Computed values

one-shot HSE06 on r2SCAN+rVV10 orbitals and geometries gives an isolated slab of 6 cation layers cleaved from bulk rutile TiO2 (P42/mnm) along the (110) plane (bare) (remark: this method missed its lab check; the k-mesh can miss a band edge) an ionisation potential from the bulk valence band maximum averaged over the two faces of 8.15 eV.
r2SCAN-D4//ωB97X-D3(BJ) predicts that gaseous InH2Et (name: ethyldihydridoindium) (remark: not checked against measurements) has a first vertical ionization energy of 8.95 eV, an adiabatic ionisation potential (AIP) of 7.95 eV, an EA_vert of 0.28 eV, an AEA of 0.57 eV and an E(neutral) − E(anion) at the anion's equilibrium geometry of 1.18 eV.
transition-state theory on ωB97M-V//r2SCAN+rVV10 gives the reaction O-[C4H12NSi]* + Hf(MeCp)2Me(OMe) → O-Hf(MeCp)2(OMe)* + [C4H12NSi]Me (Hf(MeCp)2Me(OMe) = methoxo(methyl)bis(methylcyclopentadienyl)hafnium) at a full inhibitor layer of bis(dimethylamino)dimethylsilane (bound by SiMe2(NMe2)2 + H* → SiC4H12N* + C2H7N; 1.7 per nm²), less one molecule per cell, on a-HfO2 slab with 6.7 surface OH per nm² (1.19 nm² cell, gas at 10 Pa) (remark: not checked against measurements; an unconfirmed saddle; one patch of a glass that a learned potential made; other bonds change too; with estimated vibrations) a log10 of the net turnover frequency in s⁻¹ at 150 °C, neglecting competing reactions of -25.5, a log10 of the net turnover frequency in s⁻¹ at 250 °C, neglecting competing reactions of -19.6 and a log10 of the net turnover frequency in s⁻¹ at 350 °C, neglecting competing reactions of -17.2.
B2GP-PLYP-D3(BJ)//ωB97X-D3(BJ) predicts that the gas-phase dissociative electron attachment e⁻ + SiMe2(OH) → SiMe(OH) + CH3⁻ (remark: not checked against measurements) has a thermochemical threshold at 0 K of 2.27 eV.